{"formula": "interstitial H in amorphous In-Sn-O with an In/Sn atomic ratio of 9/1", "case": "structure 3, 153 atoms per cell", "xc": "hybrid DFT (HSE06)", "remark": "a learned potential made the glass; not checked against measurements; the RPA puts such levels lower in energy", "E_CBM − ε(+1/-1) for the lowest-energy site at each q (hydride only at q = -1) [eV]": -1.37, "depth of the thermodynamic transition level ε(+1/-1) below the CBM, using the most stable site for each charge [eV]": -1.12}
{"formula": "interstitial H in a non-crystalline In-Hf-Zn mixed oxide (In:Hf:Zn = 3:1:2 by moles of metal)", "case": "mean over samples", "xc": "HSE06 (relaxed in HSE06)", "remark": "a learned potential made the glass; not checked against measurements; the RPA puts such levels lower in energy", "E_CBM − ε(+1/-1) for the lowest-energy site at each q (hydride only at q = -1) [eV]": -0.59}
{"formula": "O-site F in amorphous In-Zn mixed oxide ([In]:[Zn] = 1:3)", "case": "site: O, original bond lengths: O–Zn 1.99 and 2.02 Å, O–In 2.13 and 2.30 Å", "xc": "DFT (r2SCAN)", "remark": "a learned potential made the glass; not checked against measurements; one site in one model; one of its charges may have a lower form; includes a lasting rearrangement of the glass; in a larger cell the conduction band may take its electrons", "E_CBM - E(+1/-1) [eV]": -1.30}
{"formula": "interstitial O in amorphous Ga-Zn oxide (Ga:Zn = 1:5)", "case": "at a site where it rests at charge 0 as a peroxide ion, with O bonded to Zn at 2.02 Å, Zn at 2.03 Å, Zn at 2.10 Å, and O bonded to Zn at 1.96 Å, Zn at 2.16 Å", "xc": "hybrid DFT (HSE06)", "remark": "a learned potential made the glass; not checked against measurements, and a related check on crystals missed; the RPA puts such levels lower in energy; one site in one model; a lower form exists; includes a lasting rearrangement of the glass", "E_CBM - E(0/-2) [eV]": 1.07}